Calculated properties

Formula; Space group; Theory; Result
wolframite-type ScTaO4; P2/c; DFT (r2SCAN); "hole effective mass along the b axis 2.5 m_0; effective mass of holes at 8° to the ab-plane normal 3.1 m_0; m* of holes at 8° from the a-axis 7.0 m_0"
Al2BiAs; I-42d; r²SCAN+rVV10; "effective mass of holes in the a–b plane 0.51 m_0; m_h* along c 0.34 m_0"
trigonal BiO₆RuTi; P312, #149; DFT (r2SCAN); "effective mass of holes in the a–b plane 0.63 m_0; m_h* along c 0.61 m_0"
monoclinic Ag₂CdSSe₃Sn; Cm, #8; r²SCAN+rVV10; "m* of holes at 4° from the a-axis 0.27 m_0; effective mass of holes at 4° to the ab-plane normal 0.86 m_0; hole effective mass along the b axis 2.1 m_0"